Formula	Case	Method	Remark	Result
interstitial O in amorphous In-Ga-Zn-O with an In:Ga:Zn atomic ratio of 2:1:1	site in which it sits as a peroxide ion with charge 0, the two O atoms having In neighbours at 2.25, 2.34 Å and at 2.23, 2.29, 2.30 Å respectively, Fermi level at E_CBM, μ_O = ½E_tot(O2)	DD-PBE0	a learned potential made the glass; not checked against measurements, and a related check on crystals missed; one site in one model; includes a lasting rearrangement of the glass	E^f (q = -2) -1.52 eV
SiHI2 adsorbed on Co/Si-terminated CoSi(100) precovered with 8.5 Cl per nm²	1.17 nm² cell	optB88-vdW//rev-vdW-DF2	the same calculation in rev-vdW-DF2 missed its lab check on clean surfaces; the surface itself rearranges; the layer rearranges into a higher form than its reference, and a lower one may exist	formation energy E_f with respect to gaseous HI, SiH4 and H2 -0.33 eV; ΔΔE_ads vs. clean surface (positive = weaker binding) 3.33 eV
SiH3* on Rh(211) at an acac precoverage of 1.7 nm⁻²	1.78 nm² cell, acac: acetylacetonate	r2SCAN+rVV10//rev-vdW-DF2	the same calculation in rev-vdW-DF2 missed its lab check on clean surfaces; an adsorbed state may be short-lived; the slab's lower magnetic state isn't used	formation energy (reference species: SiH4(g), H2(g)) -2.86 eV
S_O near the a-HfO2/monolayer MoS2 interface	0.9 Å into the amorphous HfO2 from interface 2, at a site bonded to 3 Hf, Fermi level at the VBM of monolayer MoS2, against orthorhombic S8 and O2 molecules	HISS	one site in one model; includes a wider rearrangement of the stack; not converged with the cell's size; an unsure charge correction; not checked against measurements	defect formation energy E_f for q = +6 -7.01 eV
SiH3SiH2 adsorbed on I-precovered Mo(321) with 5.4 I atoms per nm²	surface cell area 1.11 nm²	r2SCAN+rVV10//rev-vdW-DF2	the same calculation in rev-vdW-DF2 missed its lab check on clean surfaces; an adsorbate has partly split; an adsorbed state may be short-lived	formation energy (reference species: SiH4(g), H2(g)) -2.00 eV; ΔΔE_ads vs. clean surface (positive = weaker binding) 1.82 eV
missing oxygen atom near the interface of o-Hf0.5Zr0.5O2(100) on a-Al2O3	5.1 Å into the amorphous Al2O3 from interface 2, at a site bonded to 3 Al, Fermi level at the VBM of orthorhombic Hf0.5Zr0.5O2, against O2 molecules	HISS	one site in one model; not checked against measurements	defect formation energy E_f for q = +1 2.97 eV; defect formation energy E_f for q = 0 6.91 eV
interstitial hydrogen near the 4H-SiC(1-100)/SiO2 interface	a-SiO2, 5.6 Å from interface 2, bonding 1 O (charge +1) / 1 O (charge -1), EF = Ev of 4H-SiC, vs. the H2 molecule	HISS	one site in one model; the H stays a proton, with its electrons on the stack's own atoms; not checked against measurements	defect formation energy E_f for q = 0 2.27 eV
Ga-site vacancy close to the SiO2/GaN(1-100) interface	4.3 Å into the GaN from interface 2, at a site bonded to 4 N, Fermi level at the VBM of GaN, against α-Ga	DFT-r2SCAN	one site in one model; the defect moves or rebonds away from this site; not checked against measurements	defect formation energy E_f for q = +1 7.34 eV
atomic hydrogen on the Si-terminated (011) surface of IrSi (lattice axes b < a < c), precovered with 2.5 CH2CHCH2 per nm²	surface cell area 1.57 nm²	RPBE//rev-vdW-DF2	the same calculation in rev-vdW-DF2 missed its lab check on clean surfaces	E_f [reference species: H2(g)] -0.46 eV; ΔΔE_ads vs. clean surface (positive = weaker binding) -0.23 eV
CH2CN on the Al/Cu-terminated η2-CuAl(001) surface, with a the longest and b the shortest cell axis	-	r2SCAN+rVV10//rev-vdW-DF2	the same calculation in rev-vdW-DF2 missed its lab check	formation energy E_f with respect to gaseous CH4, NH3 and H2 2.41 eV
CH3C(CH)CH adsorbed on Al/Cu-terminated θ-CuAl2(101)	-	rev-vdW-DF2	this method missed its lab check; the surface itself rearranges	formation energy (reference species: CH4(g), H2(g)) 4.07 eV
AlClF/RuAl(110) with mixed Al/Ru termination	-	RPBE//rev-vdW-DF2	the same calculation in rev-vdW-DF2 missed its lab check	formation energy ΔEf with respect to solid aluminum and gaseous HCl, HF and H2 -3.40 eV
SiH2I adsorbed on Si-terminated tetragonal WSi2(112) precovered with 5.6 I per nm²	1.24 nm² cell	r2SCAN+rVV10//rev-vdW-DF2	the same calculation in rev-vdW-DF2 missed its lab check on clean surfaces; the surface itself rearranges; the layer rearranges into a higher form than its reference, and a lower one may exist; an adsorbed state may be short-lived; the layer has a lower arrangement that the search missed; may include a further rebuilding of the surface	formation energy E_f with respect to gaseous SiH4, HI and H2 -0.79 eV; ΔΔE_ads vs. clean surface (positive = weaker binding) 1.06 eV
interstitial O near the interface of amorphous HfO2 on monolayer WS2	3.7 Å into the amorphous HfO2 from interface 2, bonded to 2 Hf at charge 0, bonded to 4 Hf at charge -2, Fermi level at the VBM of monolayer WS2, against O2 molecules	HISS	one site in one model; includes a wider rearrangement of the stack; its depth differs with its charge; not checked against measurements	defect formation energy E_f for q = -2 2.60 eV
AlH(CH3) adsorbed on Al/Ni-terminated NiAl(110) precovered with 3.7 (Cp) per nm²	1.64 nm² cell	RPBE//rev-vdW-DF2	the same calculation in rev-vdW-DF2 missed its lab check on clean surfaces	formation energy relative to Al(s) and CH4(g) 0.73 eV
O_i near the a-Al2O3/bixbyite In2O3(001) interface	2.7 Å into the amorphous Al2O3 from interface 2, bonded to 1 Al + 1 In + 1 O at charge +2, bonded to 3 Al at charge -2, Fermi level at the VBM of bixbyite In2O3, against O2 molecules	DFT-r2SCAN	one site in one model; its depth differs with its charge; not checked against measurements	defect formation energy E_f for q = +1 0.27 eV
interstitial O in amorphous In-Ga-Zn-O with an In:Ga:Zn atomic ratio of 1:1:4	site that relaxes to a peroxide ion in charge state 0, with one O bonded to Zn at 2.00 Å and In at 2.20 Å and the second O to two Zn at 1.97 and 1.99 Å, EF = E_CBM, μ referenced to ½O2	DD-PBE0	a learned potential made the glass; not checked against measurements, and a related check on crystals missed; one site in one model; includes a lasting rearrangement of the glass	E^f (q = -2) -2.07 eV
AlHCl adsorbed on Al-terminated Ni2Al3(10-11)	-	RPBE//rev-vdW-DF2	the same calculation in rev-vdW-DF2 missed its lab check	formation energy relative to Al(s) and HCl(g) -1.84 eV
Si on Hf's site near the interface of HfO2 on Si(001)	6.2 Å into the amorphous HfO2 from interface 2, the lower (001) face of Si against HfO2, at a site bonded to 6 O, Fermi level at the VBM of Si, against Si and hcp Hf	HISS	one site in one model; includes a wider rearrangement of the stack; not converged with the cell's size; a hybrid's energy for a metal is a doubtful reference; not checked against measurements	defect formation energy E_f for q = 0 2.62 eV
an As vacancy near the interface of Al2O3 on As-terminated In0.5Ga0.5As(001)	6.8 Å into the In0.5Ga0.5As from interface 1, the upper As-terminated (001) face of In0.5Ga0.5As against Al2O3, at a site bonded to 2 Ga + 2 In, Fermi level at the VBM of In0.5Ga0.5As, against grey As	DFT-HSE06	one site in one model; not checked against measurements	defect formation energy E_f for q = +3 2.58 eV; defect formation energy E_f for q = +2 2.65 eV; defect formation energy E_f for q = +1 2.10 eV; defect formation energy E_f for q = 0 2.86 eV; defect formation energy E_f for q = -1 3.54 eV
low-density amorphous InGaZnO4 (mass density 5.53 g/cm³) containing an O_i defect	at a site where it rests at charge 0 as a peroxide ion, with O bonded to Zn at 2.00 Å, Ga at 2.05 Å, In at 2.38 Å, and O bonded to Zn at 1.97 Å, Zn at 2.11 Å, Fermi level at the conduction band minimum, against ½O2	DFT-r2SCAN	a learned potential made the glass; not checked against measurements, and a related check on crystals missed; one site in one model; includes a lasting rearrangement of the glass	E^f (q = -2) -1.03 eV
amorphous indium zinc oxide (In:Zn = 2:1 in atomic ratio) with interstitial oxygen	at a site where it rests at charge 0 as a peroxide ion, with O bonded to In at 2.26 Å, In at 2.31 Å, In at 2.34 Å, and O bonded to In at 2.22 Å, In at 2.33 Å, Zn at 2.47 Å, Fermi level at the conduction band minimum, against ½O2	HSE06 (relaxed in HSE06)	a learned potential made the glass; not checked against measurements, and a related check on crystals missed; one site in one model; includes a lasting rearrangement of the glass	E^f (q = -1) 0.19 eV; E^f (q = -2) -0.85 eV
V_O defect in the interface region of SiO2 on Ge(001)	2.8 Å into the amorphous SiO2 from interface 2, at a site bonded to 2 Si, Fermi level at the VBM of Ge, against O2 molecules	DFT-r2SCAN	one site in one model; not converged with the cell's size; not checked against measurements	defect formation energy E_f for q = +2 8.08 eV
Si vacancy near the interface of a HfO2/SiO2 stack on Si(110)	upper Si(110)/SiO2 interface 1, 2.8 Å into the Si, site with 4 Si bonding partners, EF at the VBM of Si, against Si	DFT-HSE06	one site in one model; includes a wider rearrangement of the stack; not converged with the cell's size; not checked against measurements	defect formation energy E_f for q = +2 2.61 eV